DFT results

CoSe(11-20) [P6_3/mmc], film 3.5 angstroms in thickness by DFT-PBE (remark: doubtful: it includes the strain energy of another functional's geometry) -> surface energy per unit area -0.1 J/m²